LDA run on SSeZn2(11-20) (P3m1, #156), 3.9 Å thick layer finished: surface formation energy = 0.52 J/m²